Computed values

Formula	Space group	Case	Theory	Remark	Result
gas-phase dissociation SiEt2Cl → SiEtCl + C2H5	-	-	B2GP-PLYP-D3(BJ)//ωB97X-D3(BJ)	not checked against measurements	bond cleavage energy at 0 K 2.24 eV
NTi2	P42/mnm	cobalt diffusing by the vacancy mechanism, on the Ti sublattice, in a pair with one Ti vacancy	PBEsol on r2SCAN geometries	-	μ(Co) at the transition state 0.0 μB
NTa	P-62m	V_N–O complex, O neighboring 5 Ta, incl. N vacancy formation, μ_O from O2(g), μ_N from pure N	PBEsol on rescaled r2SCAN geometries	not checked against measurements	solution energy without ZPE correction -0.49 eV; ZPE-corrected solution energy (ZPE from r2SCAN) -0.45 eV
low-k organosilicate glass (SiCOH) with a 1:1 CH3:Si ratio (Si22C22O33H66 supercell)	-	one N2 molecule, guest at the saddle point, in the migration bottleneck of one glass model, centred 1.81 Å from the nearest atom before gas insertion, tightest contact N to H 2.46 Å	r2SCAN+rVV10	the glass is a bond-switching model; one of the path's saddles is unconfirmed, so the barrier may be too low	harmonic wavenumber ν̃ of the highest-frequency guest mode in a rigid glass matrix 2500 cm^-1; guest harm. vib. freq. (2nd highest, glass fixed) 180 cm^-1; 3rd highest harmonic frequency of the guest (host atoms fixed) 170 cm^-1; guest harm. vib. freq. (4th highest, glass fixed) 120 cm^-1; guest harm. vib. freq. (5th highest, glass fixed) 100 cm^-1